Q: What does PBEsol give for Te substituting for Se in AgInSe2 (R-3m) (1 in 26)?
A: The lattice constant a is 3.949 Å, the c is 19.42 Å, the average nearest-neighbor distance at the 6-coordinate dopant site is 2.898 Å and the relative variation of the volume per atom is 0.835 %.

Task: estimate the PBEsol result for Y_Zr (next to 10 Ge) in zirconium gallium germanide (Zr4GaGe7) (C2, no. 5) (1 in every 16 substituted).
Answer: DOS within ~0.4 eV of EF 0.248 states/eV per atom

Q: What does r2SCAN give for Co substituting for Ni in V7Ni (I4/mmm) (1 in 4)?
A: The DOS within ~0.4 eV of EF is 1.063 states/eV per atom.

Q: What does MACE-MPA-0 (machine-learned potential) give for GaCu8SiGe (Imm2, no. 44)?
A: The bulk elastic modulus is 116 GPa.

Task: estimate the r2SCAN result for v_C[0] (next to 3 Al and 3 Ta) in aluminum tantalum carbide (Al4Ta2C5) (C2/m, no. 12) (33-atom supercell, referenced to the pure elements).
Answer: ΔEf 1.44 eV

Task: estimate the PBEsol result for S_Sb (site 2 of 2) in trizinc diantimonide (P-1, no. 2) (1 in every 12 substituted).
Answer: DOS within ~0.4 eV of EF 0.130 states/eV per atom

Task: estimate the r2SCAN result for Sn_Au[0] in Au-Cu-Ni-Sn compound AuCuNi3Sn2 (P1, no. 1) (35-atom supercell).
Answer: average outward movement of the atoms coordinating the defect site 0.035 Å and max. displacement of host atoms 0.238 Å

Task: estimate the HSE06 result for Mg3V2O8 (R-3m).
Answer: energy at which optical absorption first reaches 10 per micrometre 5.131 eV, spectral reflectance at 589 nm 10.88 %, 589 nm refractive index 1.984, k at 589 nm 0.000, 193 nm refractive index 2.113 and k at 193 nm 0.813

Q: What does MS-B86bl give for the (110) surface of Mn-Ag-Al compound MnAgAl2 (P4/mmm, no. 123) (slab thickness = 7.9 Å) (remark: doubtful: it includes the strain energy of another functional's geometry)?
A: The surface energy is 1.40 J/m².

Q: What does HSE12 give for the (11-20) surface of ZnHfN2 (P3m1) (6.5 Å film)?
A: The calculated smallest direct gap is 3.399 eV.

Q: What does r2SCAN give for the (010) surface of Ag-Zn-Ga compound Ag6ZnGa5 (C2/m, no. 12) (slab thickness = 8.7 Å)?
A: The DOS within ~0.2 eV of EF is 0.309 states/eV per atom.

Task: estimate the HSE06 result for a two-dimensional (2D) nanosheet of calcium thallium bromide (CaTlBr3) (P2_1/m, no. 11) (2L).
Answer: calculated bandgap energy 4.71 eV